Formula & Symmetry & Case & Method & Result \\
\hline
TiMo2 & Fmmm & +1.5% biaxial strain in the (010) plane & DFT-PBE & D(E) averaged from about 0.2 eV below to about 0.2 eV above E$_{F}$ 1.069 states/eV per atom; ⟨v$_{F}$⟩ 4.495 10⁵ m/s; strain energy 6.872 meV per atom; average in-plane stress (σ$_{xx}$ + σ$_{yy}$)/2 (tensile > 0) 4.378 GPa \\
TaWSe4 & P-6m2 & +1.5% biaxial strain in the (0001) plane & DFT (LDA) & D(E) averaged from about 0.2 eV below to about 0.2 eV above E$_{F}$ 0.430 states/eV per atom \\
Cd$_{3}$GaN & Pm$\bar{3}$m & - & SCAN & D(E) averaged from about 0.2 eV below to about 0.2 eV above E$_{F}$ 0.550 states/eV per atom \\
cubic Laves phase LaAl2 & Fd-3m & at 1.5 GPa & DFT (LDA) & D(E) averaged from about 0.2 eV below to about 0.2 eV above E$_{F}$ 0.624 states/eV per atom \\